Calculated properties

Within GGA-PBEsol, the (11-20) facet of La2PdAgGe2 (P-6m2) (11.0 Å film) is found to have a density of states within about 0.2 eV of the Fermi level of 0.725 states/eV per atom.

N substituting for O in Ca3ZnO (R-3m) (1 in 7) was studied in HSE, where its substitution energy equals 3.53 eV.

HfMoO4 (I41/amd) was studied in GGA-PBEsol, where its shear modulus (Hill average) equals 132.1 GPa, its Young's modulus (Hill average) equals 342.1 GPa, its elastic constant C11 equals 570.0 GPa, its elastic constant C12 equals 126.7 GPa, its elastic constant C13 equals 135.6 GPa and its elastic constant C33 equals 560.3 GPa.

Within optB88-vdW, the (010) facet of Ti2VN3 (P21/m) (8.8 Å film) is found to have a density of states within about 0.2 eV of the Fermi level of 0.463 states/eV per atom.